Calculated properties

We ran HISS on O vacancy with added N near the amorphous SiO₂/amorphous InGaZnO₄ interface (model 2) (1.3 Å into the amorphous InGaZnO4 from interface 2) (remark: one site in one model; a lower structure may be missing; includes a wider rearrangement of the stack; not checked against measurements) and found that its binding energy (positive if bound) relative to a free N atom (charge +2 before and after) is 2.55 eV and its binding energy (positive if bound) relative to a free N atom (Fermi level at mid-gap of amorphous InGaZnO4) is 2.82 eV. When O-deficient site (V_O) with added N close to the a-HfO₂/a-InGa₃Zn₂O₈ interface (5.8 Å into the amorphous HfO2 from interface 1) is calculated with HISS (remark: one site in one model; a lower structure may be missing; not checked against measurements), the binding energy (positive if bound) relative to a free N atom (Fermi level at the CBM of amorphous InGa3Zn2O8) is 3.50 eV. We ran HISS on an O vacancy with added N near the interface of amorphous Al2O3 on amorphous InGaZn4O7 (1.9 Å into the amorphous Al2O3 from interface 1) (remark: one site in one model; a lower structure may be missing; not checked against measurements) and found that its binding energy (positive if bound) relative to a free N atom (Fermi level at the CBM of amorphous InGaZn4O7) is 4.05 eV. We ran HSE06 hybrid DFT on O-deficient site (V_O) with added N close to the a-Al₂O₃/a-InGaZnO₄ interface (1.6 Å into the amorphous InGaZnO4 from interface 2) (remark: one site in one model; includes a wider rearrangement of the stack; not checked against measurements) and found that its binding energy (positive if bound) relative to a free N atom (charge +1 before and after) is 2.95 eV. We ran HSE06 hybrid DFT on O-deficient site (V_O) with added N close to the a-Al₂O₃/a-In₃GaZn₂O₈ interface (0.4 Å into the amorphous Al2O3 from interface 1) (remark: one site in one model; a lower structure may be missing; not checked against measurements) and found that its binding energy (positive if bound) relative to a free N atom (charge +2 before and after) is 0.78 eV, its binding energy (positive if bound) relative to a free N atom (Fermi level at the VBM of amorphous In3GaZn2O8) is 0.78 eV, its binding energy (positive if bound) relative to a free N atom (Fermi level at mid-gap of amorphous In3GaZn2O8) is 0.78 eV and its binding energy (positive if bound) relative to a free N atom (Fermi level at the CBM of amorphous In3GaZn2O8) is 3.06 eV. When an O vacancy with added N near the interface of amorphous Al2O3 on bixbyite In2O3(001) (0.1 Å into the amorphous Al2O3 from interface 1) is calculated with HSE06 hybrid DFT (remark: one site in one model; a nearby site is lower; a lower state of another sort isn't counted; a lower structure may be missing; a lower electronic state wasn't relaxed; includes a wider rearrangement of the stack; not checked against measurements), the binding energy (positive if bound) relative to a free N atom (Fermi level at the VBM of bixbyite In2O3) is 5.03 eV and the binding energy (positive if bound) relative to a free N atom (Fermi level at mid-gap of bixbyite In2O3) is 3.73 eV. We ran HISS on an O vacancy with added N near the interface of amorphous Al2O3 on amorphous InGa3Zn2O8 (0.7 Å into the amorphous Al2O3 from interface 1) (remark: one site in one model; a lower structure may be missing; includes a wider rearrangement of the stack; not checked against measurements) and found that its binding energy (positive if bound) relative to a free N atom (charge +2 before and after) is 1.07 eV and its binding energy (positive if bound) relative to a free N atom (Fermi level at mid-gap of amorphous InGa3Zn2O8) is 1.31 eV. When O-deficient site (V_O) with added N close to the a-HfO₂/a-InGaZn₄O₇ interface (1.0 Å into the amorphous HfO2 from interface 1) is calculated with r2SCAN meta-GGA (remark: one site in one model; the defect moves or rebonds away from this site; a lower structure may be missing; a nearby site is lower; a lower state of another sort isn't counted; includes a wider rearrangement of the stack; not checked against measurements), the binding energy (positive if bound) relative to a free N atom (Fermi level at the VBM of amorphous InGaZn4O7) is 2.09 eV.